[rev-vdW-DF2] Al(N(CH3)2)3I on D023-ZrAl3(110), Al-terminated (remark: this method missed its lab check): formation energy referenced to solid Al and gas-phase CH4, NH3, HI and H2 = 0.80 eV
[HSE06 (relaxed in HSE06)] V_O filled by one H in amorphous In-Si-O, In:Si = 5:1, Fermi level at Ec, μ referenced to ½E[O2] and ½E[H2] (remark: a learned potential made the glass; not checked against measurements; some of its traps are shallow in r2SCAN, and may ionise in a larger cell; at some sites another trap is over 1 eV lower): standard deviation of the site-dependent formation energy for the charge state q = -1 = 0.70 eV
[hybrid DFT (HSE06)] a Si dangling bond (backed by two Si and one Ge) with N in place of the Si near the interface of HfO2/SiO2 on Si0.5Ge0.5(001) strained to Si, 0.6 Å into the Si0.5Ge0.5 from interface 1, the upper (001) face of Si0.5Ge0.5 against SiO2 (remark: one site in one model; not checked against measurements): passivation reaction energy (negative if exothermic) exchanging atoms with N2 molecules and Si (Fermi level at mid-gap of Si0.5Ge0.5) = -0.01 eV
[hybrid DFT (HSE06)] monoclinic HfO2 (space group P21/c), Lu on Hf's site next to Lu on Hf's site, net spin 1 μB at charge -1 and 0 μB at charge -2, in a metastable form at charge -1 (remark: one charge is never the lowest (negative U); the pair isn't bound at some charges; such values missed their lab check): effective harmonic phonon energy of the q = -1 potential energy curve in the -1/-2 configuration coordinate diagram = 23 meV, structural relaxation energy of the q = -2 state from the atomic positions of the q = -1 state = 1.26 eV, Huang–Rhys factor in charge state -2, starting from the geometry of charge state -1 = 39, effective harmonic phonon energy of the q = -2 potential energy curve in the -1/-2 configuration coordinate diagram = 27 meV, spectral width of the emission at T = 0 K (e⁻ capture, initial q = -1) = 0.53 eV
[r²SCAN on rescaled PBEsol geometries] hexagonal Co (space group P63/mmc, #194), isolated 3.96 nm thick (0001) slab, at 300 K, for charge transport in the [1-100] direction in a slab of 20 atomic planes (remark: not checked against measurements): ballistic conductance per unit width G/W = 52.0 G₀/nm, Sharvin conductance per unit area = 1.01 ×10¹⁵ S/m², ratio of ballistic conductance per cross-sectional area to that of the bulk = 0.980, σ/σ_bulk in the constant relaxation time approximation with τ = τ_bulk = 1.01, majority-spin fraction of the ballistic conductance = 51 %
[a mean-field microkinetic model on r²SCAN+rVV10//rev-vdW-DF2 (worse than guessing on published processes)] Cu(P(CH3)3)Cp + CH3CH2OH thermal ALD process for Cu on Cu(111), doses: 10 Pa for 2 s then 100 Pa for 10 s, with 5 s purges (remark: this model missed its lab check; the precursor already loosens a ligand as it lands; the model has no sink for the precursor's carbon, so any that stays limits growth; no growth of Cu; that may be false, as this functional puts deposition too far uphill): net areal density of Cu atoms added per cycle at 100 °C = 0.00 atoms/nm²
[HSE06-D3(BJ)//r²SCAN+rVV10] (110) surface of silicon with every outermost atom terminated by a single fluorine atom, etch step (*Si)(*SiF)2SiF + F2(g) → (*Si)(*SiF)SiF2 + *SiF2 (F2 breaking the Si-Si chain bond), in-plane cell area of 1.25 nm² (remark: its k-points omit Γ, so the gap may be too wide): theoretical thin-slab energy gap before the reaction step, taking surface states into account = 2.43 eV, vacuum-aligned HOMO level of the starting slab = -7.36 eV, slab LUMO energy vs. vacuum before the reaction step = -4.93 eV, theoretical band gap of the thin slab at the transition state, including surface states = 1.46 eV
[LAK on r²SCAN geometries] amorphous phase of In-Ga-Zn-O with 1:2:1 cation stoichiometry, Zn atom (bonded to 4 O; 3.55 Å from the defect) at interstitial H (charge +1; as a hydroxyl; nearest metals Zn at 2.4 Å, Ga at 2.4 Å, In at 2.6 Å, In at 2.6 Å and In at 2.7 Å) (remark: such values missed their lab check; a learned potential made the glass): ⁶⁷Zn quadrupole coupling constant (C_Q) = 16.4 MHz
[B2GP-PLYP-D3(BJ)//ωB97X-D3(BJ)] gas-phase dissociative electron attachment e⁻ + SbH2(NEt2) → SbH2 + NEt2⁻ (remark: not checked against measurements): minimum energy thermochemically required for the reaction at 0 K = 1.35 eV
[DD-PBE0] interstitial oxygen in amorphous indium zinc oxide (In:Zn = 1:1), at a site where it rests at charge 0 as a peroxide ion, with O bonded to Zn at 1.99 Å, Zn at 2.16 Å, In at 2.21 Å, and O bonded to Zn at 2.12 Å, Zn at 2.19 Å, In at 2.30 Å, Fermi level at the conduction band minimum, against ½O2 (remark: a learned potential made the glass; not checked against measurements, and a related check on crystals missed; a single hole may be bound too weakly; one site in one model; includes a lasting rearrangement of the glass): formation energy in charge state -1 = 0.30 eV
[optB88-vdW//rev-vdW-DF2] reaction Rh(EtCp)(chd)* → Rh(chd)* + (EtCp)* on Rh(100), chd: 1,3-cyclohexadiene (remark: this method puts whole depositions too far uphill): reaction energy E_rxn, non-interacting separate adsorbates = -2.83 eV
[harmonic transition-state theory on optB88-vdW//rev-vdW-DF2] C2H5* dissociation to CH3* + CH2* on Ni2Al3(10-11)-Al (remark: the same calculation in rev-vdW-DF2 missed its lab check on barriers): log10 k_fwd (s⁻¹) at 200 °C = -6.5, log10 k_fwd (s⁻¹) at 300 °C = -3.1, log10 k_fwd (s⁻¹) at 400 °C = -0.6, log₁₀(k_−1/s⁻¹), reverse step, per site with θ = 1 for each reacting adsorbate, T = 300 °C = -8.2
[rev-vdW-DF2] atomic B on the Mo(111) surface, 1.9 B atoms/nm², most stable site: ν_min(B) (lowest of 3 modes, fixed host) = 114 cm^-1, intermediate frequency among the three frozen-host vibrational modes of the boron atom = 125 cm^-1, B vibrational frequency (highest of three modes, frozen lattice) = 530 cm^-1
[DD-PBE0 on r²SCAN geometries] single Ag interstitial in a-C:H with 36% H content, charge state 0, averaged over the lowest-energy site in each cell (remark: not checked against measurements; the glass is a bond-switching model; charge or spin leaves the guest in some cells; an electronic state is unsure): dissolution energy with respect to a free Ag atom = -0.07 eV
[hybrid DFT (HSE06)] a Si vacancy with added 4 H near the interface of SiO2 on Si(001) (model 2), 2.7 Å into the Si from interface 1 (remark: one site in one model; includes a wider rearrangement of the stack; not checked against measurements): energy of the passivation reaction with respect to free H2 molecules, for a Fermi level at the center of the Si bandgap (negative values exothermic) = -1.76 eV
[HSE06-D3(BJ)//r²SCAN+rVV10] hydroxylated wurtzite ZnO(10-10), with 3.0 terminal OH, 3.0 bridging OH and 3.0 H2O per nm², etch step *Zn + *OH + HF(g) + H2O(g) → *Zn-F + H2O(g) + H2O(g) (HF turning OH into H2O, with H2O as the proton's relay), in-plane cell area of 1.34 nm²: theoretical thin-slab energy gap before the reaction step, taking surface states into account = 3.11 eV, vacuum-aligned HOMO level of the starting slab = -6.80 eV, slab LUMO energy vs. vacuum before the reaction step = -3.69 eV, theoretical band gap of the thin slab at the transition state, including surface states = 3.11 eV, theoretical thin-slab band gap including surface states after the reaction step and removal of any gaseous product = 3.11 eV, vacuum-referenced energy of the slab's highest occupied state after reaction and desorption of any volatile product = -7.08 eV